DFT results

## Co diffusion in bulk Cu
RPBE+D4 results
remark: the same calculation in r2SCAN missed its lab check
Q (formation + migration): 2.73 eV